Computed values

With r²SCAN+rVV10, we obtain for a Br atom (bonded to 2 La of the surface; accepting an H bond from O) of reacted HBr (split into Br (on La) and H (on O)) on clean h-La2O3(0001) surface (coverage = 0.83/nm2) (remark: other products may be lower) a shortest bond length Br-La (to the surface) of 3.15 Å, a longest bond length Br-La (to the surface) of 3.19 Å, a hydrogen-bond length from H to its acceptor (accepted from O) of 2.57 Å and a height above the adsorbate-free surface's top heavy atom of 1.9 Å.